SnPt2Ba (Pnma) by r2SCAN meta-GGA => C_abs/V of a small sphere in water (400–700 nm) 20 μm²/μm³, C_abs/V of a small sphere in water (700–1350 nm) 6.2 μm²/μm³
AgBiAuSe3 (P21/m) by r²SCAN+rVV10 => C_abs/V of a small sphere in water (400–700 nm) 8.4 μm²/μm³, C_abs/V of a small sphere in water (700–1350 nm) 7.3 μm²/μm³
PuSc3S4 (R-3m) by r2SCAN meta-GGA => C_abs/V of a small sphere in water (400–700 nm) 47 μm²/μm³, C_abs/V of a small sphere in water (700–1350 nm) 7.6 μm²/μm³
TiFeAl5 (P4/mmm) by r2SCAN meta-GGA => C_abs/V of a small sphere in water (400–700 nm) 14 μm²/μm³, C_abs/V of a small sphere in water (700–1350 nm) 5.1 μm²/μm³
Ga4Ni2La3 (C2/m) by r2SCAN meta-GGA => C_abs/V of a small sphere in water (400–700 nm) 15 μm²/μm³, C_abs/V of a small sphere in water (700–1350 nm) 4.9 μm²/μm³
La5Sn11 (Immm) by r2SCAN meta-GGA => C_abs/V of a small sphere in water (400–700 nm) 17 μm²/μm³, C_abs/V of a small sphere in water (700–1350 nm) 4.7 μm²/μm³
V4FeRh (P4/mmm) by r2SCAN meta-GGA => C_abs/V of a small sphere in water (400–700 nm) 9.9 μm²/μm³, C_abs/V of a small sphere in water (700–1350 nm) 3.4 μm²/μm³
GaCuY2 (P4/mmm) by r2SCAN meta-GGA => C_abs/V of a small sphere in water (400–700 nm) 16 μm²/μm³, C_abs/V of a small sphere in water (700–1350 nm) 6.7 μm²/μm³
AlPd3Y3 (Cmcm) by r2SCAN meta-GGA => C_abs/V of a small sphere in water (400–700 nm) 30 μm²/μm³, C_abs/V of a small sphere in water (700–1350 nm) 4.8 μm²/μm³
ZnIr4Sc3 (P4/mmm) by r2SCAN meta-GGA => C_abs/V of a small sphere in water (400–700 nm) 19 μm²/μm³, C_abs/V of a small sphere in water (700–1350 nm) 4.7 μm²/μm³
RhCoTe4 (P2/m) by r²SCAN+rVV10 => C_abs/V of a small sphere in water (400–700 nm) 16 μm²/μm³, C_abs/V of a small sphere in water (700–1350 nm) 6.2 μm²/μm³
Pt3PdSc4 (P4/mmm) by r2SCAN meta-GGA => C_abs/V of a small sphere in water (400–700 nm) 33 μm²/μm³, C_abs/V of a small sphere in water (700–1350 nm) 5.4 μm²/μm³
HfTi2NiIr2Al3 (Amm2) by r2SCAN meta-GGA => C_abs/V of a small sphere in water (400–700 nm) 11 μm²/μm³, C_abs/V of a small sphere in water (700–1350 nm) 2.9 μm²/μm³
Y2PdCu3Ge4 (P-4m2) by r2SCAN meta-GGA => C_abs/V of a small sphere in water (400–700 nm) 17 μm²/μm³, C_abs/V of a small sphere in water (700–1350 nm) 6.1 μm²/μm³
Sn2IrNi (P-3m1) by r2SCAN meta-GGA => C_abs/V of a small sphere in water (400–700 nm) 18 μm²/μm³, C_abs/V of a small sphere in water (700–1350 nm) 6.8 μm²/μm³
InPtCa2 (P4/mmm) by r2SCAN meta-GGA => C_abs/V of a small sphere in water (400–700 nm) 39 μm²/μm³, C_abs/V of a small sphere in water (700–1350 nm) 3.4 μm²/μm³